Compound, Theory, Valence band maximum below the vacuum level [eV]
alpha-strontium metasilicate(10-1) slab, r²SCAN+rVV10, 6.50